{"formula": "aluminum(III) oxide", "case": "O PKA, corundum structure, bonded to 4 Al, 190-atom cell at 0 K, kicked along [-0.2 -0.8 1 -0.17], 61° from pointing at a bonded neighbour, on a line that passes 0.9 Å from the Al atom 3.1 Å ahead, one trajectory after a recoil of 24.8 eV", "xc": "r2SCAN molecular dynamics", "kinetic energy of the primary knock-on atom at 28.36 fs [eV]": 1.81, "kinetic energy of the primary knock-on atom at 43.68 fs [eV]": 0.34, "kinetic energy of the primary knock-on atom at 61.85 fs [eV]": 0.04, "kinetic energy of the primary knock-on atom at 95.3 fs [eV]": 0.19, "kinetic energy of the primary knock-on atom at 140.3 fs [eV]": 0.33, "kinetic energy of the primary knock-on atom at 207.8 fs [eV]": 0.04}
{"formula": "Si3N4", "case": "recoiling N atom, β-Si3N4 structure, on a threefold axis, bonded to 3 Si, 182-atom cell at 0 K, kicked along [-0.17 -0.01 0.19 -1], 70° from pointing at a bonded neighbour, on a line that passes 1.2 Å from the N atom 3.8 Å ahead, one trajectory after a recoil of 15.7 eV", "xc": "r2SCAN molecular dynamics", "kinetic energy of the primary knock-on atom at 26.3 fs [eV]": 0.54, "kinetic energy of the primary knock-on atom at 38.69 fs [eV]": 0.32, "kinetic energy of the primary knock-on atom at 59.15 fs [eV]": 0.60, "kinetic energy of the primary knock-on atom at 87.85 fs [eV]": 0.05, "kinetic energy of the primary knock-on atom at 129.96 fs [eV]": 0.38, "kinetic energy of the primary knock-on atom at 196.62 fs [eV]": 0.02}
{"formula": "SiGe", "sg": "F-43m", "case": "recoiling Ge atom, bonded to 4 Si, 144-atom cell at 0 K, kicked about 3° off [110], 33° from pointing at a bonded neighbour, on a line that passes 0.2 Å from the Ge atom 3.9 Å ahead, one trajectory after a recoil of 27.1 eV", "xc": "r2SCAN molecular dynamics", "kinetic energy of the primary knock-on atom at 5.31 fs [eV]": 25.71, "kinetic energy of the primary knock-on atom at 8.05 fs [eV]": 23.81, "kinetic energy of the primary knock-on atom at 12.42 fs [eV]": 19.87, "kinetic energy of the primary knock-on atom at 18.9 fs [eV]": 16.06, "kinetic energy of the primary knock-on atom at 25.92 fs [eV]": 13.59, "kinetic energy of the primary knock-on atom at 38.96 fs [eV]": 5.34}
{"formula": "elemental silicon", "sg": "#227", "case": "Si PKA, bonded to 4 Si, 144-atom cell at 0 K, kicked along [1 0.31 -0.38], 56° from pointing at a bonded neighbour, on a line that passes 0.2 Å from the Si atom 4.5 Å ahead, one trajectory after a recoil of 17.2 eV", "xc": "r2SCAN molecular dynamics", "kinetic energy of the primary knock-on atom at 4.17 fs [eV]": 16.07, "kinetic energy of the primary knock-on atom at 5.24 fs [eV]": 15.53, "kinetic energy of the primary knock-on atom at 7.44 fs [eV]": 14.37, "kinetic energy of the primary knock-on atom at 10.91 fs [eV]": 12.81, "kinetic energy of the primary knock-on atom at 17.07 fs [eV]": 11.28, "kinetic energy of the primary knock-on atom at 25.06 fs [eV]": 8.72}
{"formula": "magnesium monoxide", "sg": "#225", "case": "O PKA, bonded to 6 Mg, 184-atom cell at 0 K, kicked about 3° off [111], 53° from pointing at a bonded neighbour, on a line that passes 0.2 Å from the Mg atom 3.6 Å ahead, one trajectory after a recoil of 67.5 eV", "xc": "r2SCAN molecular dynamics", "kinetic energy of the primary knock-on atom at 2.76 fs [eV]": 63.77, "kinetic energy of the primary knock-on atom at 3.96 fs [eV]": 60.53, "kinetic energy of the primary knock-on atom at 5.61 fs [eV]": 55.62, "kinetic energy of the primary knock-on atom at 8.2 fs [eV]": 47.84, "kinetic energy of the primary knock-on atom at 12.21 fs [eV]": 4.79, "kinetic energy of the primary knock-on atom at 18.66 fs [eV]": 7.10}
{"formula": "carborundum", "sg": "#186", "case": "Si PKA, 4H polytype, on one of the polytype's inequivalent sites, bonded to 4 C, 192-atom cell at 0 K, kicked along [0.83 -1 0.17 -0.06], 51° from pointing at a bonded neighbour, on a line that passes 0.6 Å from the C atom 3.6 Å ahead, one trajectory after a recoil of 51.4 eV", "xc": "r2SCAN molecular dynamics", "kinetic energy of the primary knock-on atom at 36.64 fs [eV]": 0.88, "kinetic energy of the primary knock-on atom at 55.07 fs [eV]": 0.67, "kinetic energy of the primary knock-on atom at 82.13 fs [eV]": 0.08, "kinetic energy of the primary knock-on atom at 123.72 fs [eV]": 1.63, "kinetic energy of the primary knock-on atom at 185.9 fs [eV]": 0.66, "kinetic energy of the primary knock-on atom at 276.83 fs [eV]": 0.28}